Calculated properties

GeAs2Te4 (R-3m) was studied in r2SCAN+D4, where its elastic shear modulus equals 27 GPa and its elastic modulus equals 65 GPa.
Within DD-r2SCANH with spin-orbit coupling, Li2CeCl6 (P4_2/mnm) is found to have a DD-r²SCANH Eg(min. direct) − Eg(fundamental) of 0.01 eV.
Within r²SCAN, Mg2AlGe2P5 (I-4) is found to have a net magnetization of 0.0 μB per atom.
Within r²SCAN, Mn5O4 (Cm) is found to have a maximum magnetic moment on an individual atom of 4.05 μ_B, a spontaneous magnetization of 0.56 T and a ferromagnetic stabilization energy relative to the lowest competing magnetic order of -107 meV per magnetic atom.